Computed values

According to r²SCAN, the (0001) surface of CaC6 (R-3m) (ending in 6 C over Ca) has an electron work function of 3.6 eV.
At the r²SCAN level, a Ta_Zr-C_O pair in baddeleyite (ZrO2) (remark: the host may rearrange around C_O–Ta_Zr(+7); C_O–Ta_Zr(+7) may not be converged) shows a metastable E(6+/7+) - E_VBM of 1.98 eV.